Simulation summary

* CaS$_3$Sn$_2$ (P$\bar{3}$m1): r2SCAN meta-GGA Debye characteristic temperature from elastic data 323.1 K
* LuNaTe$_2$ (R$\bar{3}$m): DFT (PBEsol) Debye characteristic temperature from elastic data 192.9 K
* AsInPd$_2$Zr$_2$ (I$\bar{4}$2d): r2SCAN meta-GGA Debye characteristic temperature from elastic data 315.5 K
* Au$_3$SSe$_3$V (R3m): r2SCAN meta-GGA Debye characteristic temperature from elastic data 163.3 K